monoclinic hafnium(IV) oxide (P2₁/c), C interstitial defect (Cᵢ), net spin 0 μB at charge +2 and 1 μB at charge +1
functional: DD-r2SCAN
remark: such values missed their lab check
emission linewidth at 0 K for electron capture by the +2 charge state: 0.54 eV